Simulation summary

When As$_{4}$CdGa$_{4}$Se (No. 160) (uniaxial [11-20] strain of +2%) is calculated with DFT-HSE06, the atomic volume is 24.2 Å³/atom.
We ran r²SCAN-L on Re$_{4}$Ta$_{2}$W (No. 12) and found that its atomic volume is 15.9 Å³/atom.